formula, symmetry, theory, energy of formation [eV/atom]
SrTiO2, I4/mmm, r²SCAN+U, -2.75
triclinic MnSr2OS3, "P-1, No. 2", DFT-r2SCAN, -1.99